Relaxed structures from a DFT study of GaMe3 adsorbed on bare rutile GeO2(110)

They can include metastable forms and reference structures, such as a clean host or a free molecule. Learned potentials proposed many of the starting structures, and made any amorphous part.

A slab (C3GaGe48H9O96), relaxed in r2SCAN+rVV10 with the first 72 atoms held:
157
Lattice="10.6193 0 0 3.3333 10.0826 0 0 0 33" pbc="T T F"
O 6.471 0.84 5
O 8.796 2.521 5
O 11.121 4.201 5
O 2.828 5.881 5
O 5.153 7.562 5
O 7.479 9.242 5
Ge 5.308 0 6.067
Ge 7.633 1.681 6.067
Ge 9.959 3.361 6.067
Ge 12.284 5.041 6.067
Ge 3.99 6.722 6.067
Ge 6.316 8.402 6.067
O 8.778 0.096 6.162
O 4.163 1.584 6.163
O 11.103 1.776 6.162
O 6.489 3.264 6.163
O 2.809 3.457 6.162
O 8.814 4.944 6.163
O 5.135 5.137 6.162
O 11.139 6.625 6.163
O 7.46 6.818 6.162
O 2.846 8.305 6.163
O 9.786 8.498 6.162
O 5.171 9.986 6.163
Ge 10.618 0 6.459
Ge 2.324 1.68 6.459
Ge 4.649 3.361 6.459
Ge 6.975 5.041 6.459
Ge 9.3 6.722 6.459
Ge 11.626 8.402 6.459
O 6.47 0.84 7.44
O 8.796 2.52 7.44
O 11.121 4.2 7.44
O 2.827 5.881 7.44
O 5.153 7.561 7.44
O 7.478 9.242 7.44
O 10.617 0 8.256
O 2.323 1.68 8.256
O 4.649 3.361 8.256
O 6.974 5.041 8.256
O 9.299 6.722 8.256
O 11.625 8.402 8.256
Ge 6.47 0.84 9.282
Ge 8.795 2.52 9.282
Ge 11.121 4.2 9.282
Ge 2.827 5.881 9.282
Ge 5.152 7.561 9.282
Ge 7.478 9.242 9.282
O 8.347 0.692 9.391
O 4.593 0.988 9.39
O 10.672 2.372 9.391
O 6.918 2.668 9.39
O 2.378 4.053 9.391
O 9.244 4.349 9.39
O 4.704 5.733 9.391
O 11.569 6.029 9.39
O 7.029 7.413 9.391
O 3.276 7.71 9.39
O 9.355 9.094 9.391
O 5.601 9.39 9.39
Ge 1.161 0.84 9.512
Ge 3.486 2.52 9.512
Ge 5.811 4.201 9.512
Ge 8.137 5.881 9.512
Ge 10.462 7.562 9.512
Ge 12.788 9.242 9.512
O 10.617 -0.001 10.677
O 2.323 1.68 10.677
O 4.649 3.36 10.677
O 6.974 5.041 10.677
O 9.3 6.721 10.677
O 11.625 8.402 10.677
O 6.469 0.839 11.233
O 11.111 4.207 11.244
O 2.821 5.891 11.249
O 8.767 2.508 11.261
O 5.153 7.57 11.25
O 7.502 9.26 11.262
Ge 9.941 3.345 12.39
Ge 12.282 5.037 12.408
Ge 3.995 6.723 12.413
Ge 6.328 8.419 12.396
Ge 5.345 0.041 12.479
O 8.755 0.135 12.539
O 4.181 1.55 12.549
Ge 7.584 1.653 12.48
O 11.064 1.824 12.53
O 2.764 3.517 12.531
O 8.848 4.899 12.545
O 5.094 5.199 12.532
O 7.422 6.87 12.528
O 5.204 9.938 12.545
Ge 10.618 0.002 12.642
Ge 2.32 1.686 12.641
O 6.514 3.236 12.55
Ge 6.967 5.044 12.636
O 11.176 6.574 12.564
Ge 9.292 6.72 12.601
O 2.884 8.25 12.551
Ge 11.626 8.414 12.614
O 9.759 8.528 12.555
Ge 4.647 3.362 12.651
O 6.47 0.837 13.698
O 8.809 2.521 13.661
O 11.116 4.187 13.654
O 2.837 5.878 13.666
O 5.159 7.564 13.675
O 7.47 9.23 13.661
O 10.618 0.003 14.502
O 2.298 1.697 14.493
O 4.619 3.402 14.495
O 6.964 5.072 14.493
O 9.259 6.723 14.483
O 11.641 8.425 14.495
Ge 8.785 2.507 15.437
Ge 11.117 4.205 15.439
Ge 7.476 9.261 15.435
Ge 2.82 5.885 15.452
Ge 5.153 7.563 15.465
Ge 10.425 7.606 15.645
O 4.574 0.927 15.739
O 6.989 2.665 15.716
O 11.586 6.006 15.662
O 8.343 0.743 15.789
O 10.621 2.436 15.774
Ge 3.485 2.506 15.848
O 2.326 4.124 15.794
Ge 5.825 4.19 15.842
O 9.285 4.321 15.758
O 4.66 5.8 15.79
Ge 8.122 5.868 15.848
O 7.01 7.469 15.795
O 3.284 7.664 15.782
O 9.283 9.117 15.76
O 5.63 9.329 15.766
Ge 1.153 0.846 15.866
Ge 12.789 9.275 15.854
Ge 6.446 0.872 16.117
O 2.301 1.698 16.94
O 4.672 3.334 16.922
O 6.976 5.057 16.947
O 9.404 6.726 16.924
O 11.529 8.35 16.939
O 3.337 10.061 16.958
C 6.456 0.964 18.043
H 6.673 1.994 18.321
H 11.655 4.756 18.343
H 2.343 5.951 18.288
H 7.218 0.292 18.427
H 5.475 0.699 18.431
Ga 10.702 7.157 18.432
C 11.99 5.721 18.732
H 8.772 8.598 19.265
C 9.632 8.123 19.731
H 12.154 5.592 19.803
H 10.205 8.874 20.273
H 9.269 7.389 20.455

A slab (C3GaGe48H9O96), relaxed in r2SCAN+rVV10 with the first 72 atoms held:
157
Lattice="10.6193 0 0 3.3333 10.0826 0 0 0 33" pbc="T T F"
O 6.471 0.84 5
O 8.796 2.521 5
O 11.121 4.201 5
O 2.828 5.881 5
O 5.153 7.562 5
O 7.479 9.242 5
Ge 5.308 0 6.067
Ge 7.633 1.681 6.067
Ge 9.959 3.361 6.067
Ge 12.284 5.041 6.067
Ge 3.99 6.722 6.067
Ge 6.316 8.402 6.067
O 8.778 0.096 6.162
O 4.163 1.584 6.163
O 11.103 1.776 6.162
O 6.489 3.264 6.163
O 2.809 3.457 6.162
O 8.814 4.944 6.163
O 5.135 5.137 6.162
O 11.139 6.625 6.163
O 7.46 6.818 6.162
O 2.846 8.305 6.163
O 9.786 8.498 6.162
O 5.171 9.986 6.163
Ge 10.618 0 6.459
Ge 2.324 1.68 6.459
Ge 4.649 3.361 6.459
Ge 6.975 5.041 6.459
Ge 9.3 6.722 6.459
Ge 11.626 8.402 6.459
O 6.47 0.84 7.44
O 8.796 2.52 7.44
O 11.121 4.2 7.44
O 2.827 5.881 7.44
O 5.153 7.561 7.44
O 7.478 9.242 7.44
O 10.617 0 8.256
O 2.323 1.68 8.256
O 4.649 3.361 8.256
O 6.974 5.041 8.256
O 9.299 6.722 8.256
O 11.625 8.402 8.256
Ge 6.47 0.84 9.282
Ge 8.795 2.52 9.282
Ge 11.121 4.2 9.282
Ge 2.827 5.881 9.282
Ge 5.152 7.561 9.282
Ge 7.478 9.242 9.282
O 8.347 0.692 9.391
O 4.593 0.988 9.39
O 10.672 2.372 9.391
O 6.918 2.668 9.39
O 2.378 4.053 9.391
O 9.244 4.349 9.39
O 4.704 5.733 9.391
O 11.569 6.029 9.39
O 7.029 7.413 9.391
O 3.276 7.71 9.39
O 9.355 9.094 9.391
O 5.601 9.39 9.39
Ge 1.161 0.84 9.512
Ge 3.486 2.52 9.512
Ge 5.811 4.201 9.512
Ge 8.137 5.881 9.512
Ge 10.462 7.562 9.512
Ge 12.788 9.242 9.512
O 10.617 -0.001 10.677
O 2.323 1.68 10.677
O 4.649 3.36 10.677
O 6.974 5.041 10.677
O 9.3 6.721 10.677
O 11.625 8.402 10.677
O 8.794 2.523 11.234
O 2.821 5.88 11.246
O 7.484 9.242 11.246
O 6.497 0.852 11.262
O 11.097 4.184 11.259
O 5.156 7.558 11.251
Ge 5.323 0.015 12.392
Ge 12.269 5.025 12.39
Ge 3.987 6.718 12.411
Ge 6.317 8.407 12.41
O 8.752 0.129 12.544
O 4.199 1.534 12.536
Ge 7.677 1.712 12.482
O 11.082 1.811 12.548
O 6.509 3.226 12.539
Ge 9.916 3.323 12.476
O 2.773 3.505 12.54
O 5.092 5.194 12.539
O 11.17 6.575 12.544
O 7.423 6.876 12.549
O 2.888 8.246 12.536
O 9.749 8.543 12.547
O 5.213 9.927 12.539
Ge 2.325 1.676 12.64
Ge 4.647 3.361 12.641
O 8.843 4.917 12.55
Ge 6.974 5.034 12.624
Ge 9.297 6.723 12.616
Ge 11.631 8.403 12.616
Ge 10.617 0.001 12.652
O 6.46 0.831 13.662
O 8.794 2.526 13.703
O 11.126 4.21 13.654
O 2.823 5.878 13.665
O 5.154 7.561 13.674
O 7.481 9.246 13.663
O 2.341 1.669 14.494
O 4.639 3.36 14.497
O 6.955 5.047 14.475
O 9.298 6.73 14.512
O 11.638 8.395 14.472
O 3.353 10.051 14.501
Ge 6.482 0.844 15.437
Ge 11.115 4.188 15.424
Ge 7.477 9.243 15.448
Ge 2.83 5.88 15.452
Ge 5.153 7.558 15.46
O 10.675 2.441 15.737
Ge 8.114 5.843 15.744
O 11.598 5.988 15.739
O 8.28 0.694 15.753
Ge 1.153 0.863 15.846
O 4.64 0.92 15.778
O 6.916 2.598 15.768
O 2.336 4.117 15.771
O 9.32 4.356 15.798
O 4.675 5.782 15.772
O 7.01 7.451 15.763
Ge 10.502 7.585 15.759
O 3.312 7.655 15.785
O 9.318 9.121 15.754
O 5.645 9.322 15.791
Ge 3.484 2.515 15.864
Ge 5.808 4.161 15.852
Ge 12.783 9.263 15.855
Ge 8.802 2.506 16.114
O 10.597 0.036 16.937
O 2.331 1.668 16.941
O 4.629 3.371 16.948
O 7.006 5.027 16.91
O 9.293 6.745 16.934
O 11.62 8.368 16.925
C 8.805 2.518 18.05
H 8.487 1.542 18.411
H 9.818 2.704 18.404
H 8.113 3.292 18.383
H 11.581 4.612 18.389
H 12.09 6.297 18.594
Ga 9.601 6.2 18.707
C 11.4 5.53 18.952
H 7.169 6.09 19.222
C 8.008 6.567 19.73
H 7.834 7.645 19.743
H 11.601 5.32 20.002
H 8.078 6.206 20.754
